We ran r2SCAN meta-GGA on Ba3AgRu2O9 (P-3m1) and found that its total magnetic moment per atom is 0.00 Bohr magnetons per atom.
When CaMnN2 (Pnma, orthorhombic) is calculated with HSE06 hybrid DFT, the calculated band gap is 0.00 eV.
When Lu3BiSn4O14 (R-3m, rhombohedral) is calculated with r2SCAN shifted to the HSE06 gap, the refractive index in the long-wavelength limit is 2.03, the optical permittivity ε_opt is 4.13, the n(589 nm) is 2.07, the Δn (long-wavelength limit) is 0.001, the birefringence at a wavelength of 589 nm is 0.002 and the Abbe number (νd) is 36.
When C12H11Br4NO2 (P21, monoclinic) is calculated with r2SCAN+rVV10, the n(C 2p) per atom summed over filled states is 2.6, the mean energy of the filled carbon 2p states measured from the valence band edge is -4.69 eV, the n(H 1s) per atom summed over filled states is 0.7, the mean energy of the filled hydrogen 1s states measured from the valence band edge is -4.91 eV, the n(O 2p) per atom summed over filled states is 4.5 and the mean energy of the filled oxygen 2p states measured from the valence band edge is -3.40 eV.
When Cs2K3CuAs2 (P63/mmc, hexagonal) is calculated with r2SCAN+rVV10 (remark: elastically unstable), the C11 is 31.0 GPa, the C12 is 14.9 GPa, the C13 is 8.0 GPa, the C33 is 38.6 GPa and the C44 is -2.3 GPa.
When La3RuAl3Si2 (P-62m, hexagonal) is calculated with r2SCAN meta-GGA, the DOS at EF is 0.50 per eV per atom.
We ran r2SCAN meta-GGA on Pd4Cu4Au (I4/mmm, tetragonal) and found that its dNN(Cu–Cu) is 2.52 Å, its dNN(Pd–Pd) is 2.63 Å and its nearest-neighbour Pd–Au distance is 2.74 Å.
When CuV2F12 (P-1, triclinic) is calculated with r2SCAN+U+rVV10, the modulus of the vanadium nuclear quadrupole coupling e²Qq/h is 4.27 MHz and the highest V NQR frequency is 0.905 MHz.
We ran r2SCAN meta-GGA on Ag(O2)F (C2221) and found that its volume is 14.4 Å^3/atom.
When Cu3PdO6 (P2/m, monoclinic) is calculated with r2SCAN meta-GGA, the total magnetic moment per atom is 0.24 Bohr magnetons per atom.
We ran r2SCAN meta-GGA on La2Ni2Sn3 (Cmcm) and found that its Vzz(Ni) is -1.47 ×10²¹ V/m², its asymmetry parameter of the electric field gradient at Ni is 0.37, its modulus of the nickel nuclear quadrupole coupling e²Qq/h is 5.75 MHz and its highest Ni NQR frequency is 2.94 MHz.
When NaAgSnSe3 (P21/m, monoclinic) is calculated with r2SCAN+rVV10, the n(Ag 4d) per atom summed over filled states is 9.8, the mean energy of the filled silver 4d states measured from the valence band edge is -3.67 eV, the n(Sn 5s) per atom summed over filled states is 1.3, the mean energy of the filled tin 5s states measured from the valence band edge is -7.98 eV, the n(Sn 5p) per atom summed over filled states is 2.0 and the n(Se 4p) per atom summed over filled states is 4.7.
We ran r2SCAN meta-GGA on Sr2ZrPt7Ge3 (I-4m2, tetragonal) and found that its C11 is 190 GPa, its C12 is 102 GPa, its C13 is 107 GPa, its C33 is 186 GPa, its C44 is 59.7 GPa and its C66 is 50.6 GPa.
We ran r2SCAN+rVV10 on Na2BaH4 (Cmcm, orthorhombic) and found that its nearest-neighbour Na–H distance is 2.22 Å and its nearest-neighbour Ba–H distance is 2.63 Å.
When La4PtS7 (C2/m) is calculated with r2SCAN meta-GGA, the shear modulus of elasticity is 24.8 GPa, the Young's modulus E is 66.2 GPa, the Poisson coefficient is 0.33, the mass per unit volume is 5.41 g/cm^3, the bulk modulus is 63.3 GPa and the A^U is 2.1.
When YTi2Ni9 (P4/mmm) is calculated with r2SCAN meta-GGA, the interband contribution to ε2 at 3 eV is 23 and the interband contribution to ε2 at 5 eV is 7.1.
We ran r2SCAN+rVV10 on C26H20N2 (C2, monoclinic) and found that its Vzz(N) is -8.99 ×10²¹ V/m², its asymmetry parameter of the electric field gradient at N is 0.16, its modulus of the nitrogen nuclear quadrupole coupling e²Qq/h is 4.45 MHz and its highest N NQR frequency is 3.51 MHz.
When C8H8O4F2 (P-1) is calculated with r2SCAN+rVV10, the electron effective mass along a direction 14° from [1−11] is 0.99 mₑ, the electron effective mass along a direction 19° from [111] is 4.0 mₑ and the electron effective mass along a direction 10° from [10−1] is 12 mₑ.
When La3Ni2Cu4 (C2/m, monoclinic) is calculated with r2SCAN meta-GGA, the Drude plasma frequency is 3.98 eV, the rms band velocity at the Fermi level is 3.99 ×10⁵ m/s, the interconnect figure of merit ρλ is 13.5 ×10⁻¹⁶ Ω m², the smallest principal plasma frequency is 3.51 eV, the max. plasma freq. is 4.20 eV and the ρλ product along the best axis is 11.9 ×10⁻¹⁶ Ω m².
We ran r2SCAN+rVV10 on TlAlSnTe3 (Cmcm) and found that its n(Tl 6s) per atom summed over filled states is 1.9, its mean energy of the filled thallium 6s states measured from the valence band edge is -5.62 eV, its n(Tl 6p) per atom summed over filled states is 1.1, its n(Al 3p) per atom summed over filled states is 1.8, its n(Sn 5s) per atom summed over filled states is 1.9 and its mean energy of the filled tin 5s states measured from the valence band edge is -6.17 eV.
We ran r2SCAN meta-GGA on Ti3CSbN (P-3m1, trigonal) and found that its interband contribution to ε2 at 0.5 eV is 72, its interband contribution to ε2 at 0.75 eV is 53, its interband contribution to ε2 at 1 eV is 40, its interband contribution to ε2 at 1.25 eV is 35, its interband contribution to ε2 at 1.5 eV is 25 and its interband contribution to ε2 at 2 eV is 13.
When SrAg2GeSi (I4mm, tetragonal) is calculated with r2SCAN meta-GGA, the shear modulus of elasticity is 41.5 GPa, the Young's modulus E is 105 GPa, the Poisson coefficient is 0.26, the mass per unit volume is 6.44 g/cm^3, the bulk modulus is 73.0 GPa and the A^U is 0.20.
When Ti2V4C3P3 (C2/c, monoclinic) is calculated with r2SCAN meta-GGA, the n(P 3p) per atom summed over filled states is 3.7 and the EF-referenced center of mass of the occupied P 3p partial DOS is -4.07 eV.
We ran r2SCAN meta-GGA on Cu4Si (I4/m) and found that its bare Drude plasma energy is 7.49 eV, its smallest eigenvalue of the unscreened plasma frequency tensor is 7.29 eV, its lowest-energy plasmon is 18.46 eV, its LSPR quality factor −ε′/ε″ (λ = 633 nm) is 1.3, its opaque-surface solar absorptance α_sol is 25 % and its daylight transmission at 10 nm thickness is 40 %.
When Hf2CoAl8 (P4/mmm, tetragonal) is calculated with r2SCAN meta-GGA, the ΔHf is -0.43 eV per atom.
We ran r2SCAN meta-GGA on Ti4Rh3Zn (P4/mmm, tetragonal) and found that its volume-specific absorption cross-section σ_abs/V of a small sphere in H₂O (400–700 nm) is 12 μm²/μm³ and its volume-specific absorption cross-section σ_abs/V of a small sphere in H₂O (700–1350 nm) is 5.1 μm²/μm³.
When La2MgZn6 (P-3m1, trigonal) is calculated with r2SCAN meta-GGA, the n(La 5d) per atom summed over filled states is 3.0, the EF-referenced center of mass of the occupied La 5d partial DOS is -1.80 eV, the n(La 4f) per atom summed over filled states is 0.2, the EF-referenced center of mass of the occupied La 4f partial DOS is -1.13 eV, the n(Zn 3d) per atom summed over filled states is 10 and the EF-referenced center of mass of the occupied Zn 3d partial DOS is -7.34 eV.
When Rb2SnAs2S6 (P-3) is calculated with HSE06 hybrid DFT, the calculated minimum direct energy gap is 1.80 eV, the calculated Eg (with SOC) is 1.72 eV and the calculated SOC-corrected minimum direct gap is 1.80 eV.
When YbRu2P2 (I4/mmm, tetragonal) is calculated with r2SCAN meta-GGA, the Vzz(Ru) is 1.36 ×10²¹ V/m², the asymmetry parameter of the electric field gradient at Ru is 0.00, the modulus of the ruthenium nuclear quadrupole coupling e²Qq/h is 15.1 MHz, the highest Ru NQR frequency is 4.53 MHz, the Vzz(P) is 3.95 ×10²¹ V/m² and the asymmetry parameter of the electric field gradient at P is 0.00.
We ran HSE06 hybrid DFT on EuMnOS (P63mc, hexagonal) and found that its calculated band gap is 1.68 eV.
We ran r2SCAN meta-GGA on BaAg2AuZn (Imm2, orthorhombic) and found that its C11 is 73.7 GPa, its C12 is 37.9 GPa, its C13 is 57.3 GPa, its C22 is 71.0 GPa, its C23 is 57.5 GPa and its C33 is 73.0 GPa.
When Ag2HgICl3 (Cm) is calculated with r2SCAN+rVV10, the electron effective mass along a direction 14° from [10−1] is 0.30 mₑ, the electron effective mass along a direction 25° from [101] is 0.46 mₑ and the effective electron mass in the b direction is 0.56 mₑ.